{"formula": "BaSrSi", "sg": "Pnma, #62", "xc": "SG4", "remark": "doubtful: it includes the strain energy of another functional's geometry", "formation enthalpy [eV/atom]": -0.37}
{"formula": "YRh2Pt", "sg": "C2/m, #12", "case": "Ag dopant on a Pt site (Ag_Pt) (site 1 of 2), 1 in 9", "xc": "HSE03", "N(E) within ~0.4 eV of EF [states/eV per atom]": 0.513}
{"formula": "TaPd2", "sg": "I4/mmm", "xc": "DFT-PBEsol", "remark": "without LO-TO splitting", "highest phonon wavenumber at q = 0 (without LO–TO splitting) [1/cm]": 218}
{"formula": "YTi2S4I", "sg": "P4/mmm, #123", "xc": "DFT-PBEsol", "formation enthalpy [eV/atom]": -1.37}
{"formula": "ordered Bi2Te0.5Se1.5S", "sg": "Cm, #8", "xc": "HSE06+D3", "Bi2Te2S–Bi2Se2S mixing energy (C2/m endmembers as reference) [meV atom⁻¹]": 2.498}
{"formula": "CdSnGe2O6", "sg": "C2/c, #15", "case": "(001) surface plane, 10.5 Å film", "xc": "BLYP", "VBM depth below vacuum [eV]": 5.49}
{"formula": "ordered In0.4Al0.6Sb", "sg": "I-4m2, #119", "case": "(100) surface plane, 4.5 Å film", "xc": "DFT-PBEsol", "VBM depth below vacuum [eV]": 4.96}
{"formula": "Ca2Ag3AuGe2S4Se4", "sg": "P2", "xc": "DFT-PBEsol", "remark": "doubtful: it relaxed to a cell whose proportions differ from the given one's by over 8%", "mean atomic volume [Å³ per atom]": 22.9}